When GaSi3 (space group P3) is calculated with r2SCAN meta-GGA, the magnetic moment is 0.00 μB/atom.
When Co4RhGa8 (space group P4/mmm) is calculated with r2SCAN meta-GGA, the magnetic moment is 0.00 μB/atom.
We ran r2SCAN meta-GGA on Ba2IrO5 (space group Pnma) and found that its magnetic moment is 0.00 μB/atom.
We ran r2SCAN meta-GGA on ScTi4Co3Pd12 (space group R3m) (remark: the magnetic order is undecided) and found that its magnetic moment is 0.16 μB/atom.
We ran HSE06+D3 on Ag3CuTeS (space group I4_1md) and found that its magnetic moment is 0.00 μB/atom.
When CuCoCr2Te6 (space group P3m1) is calculated with r2SCAN meta-GGA (remark: the magnetic order is undecided), the magnetic moment is 0.55 μB/atom.
When YCr (space group P6/mmm) is calculated with r2SCAN meta-GGA, the magnetic moment is 0.00 μB/atom.
When SrZnAl2S5 (space group C2/m) is calculated with r2SCAN meta-GGA, the magnetic moment is 0.00 μB/atom.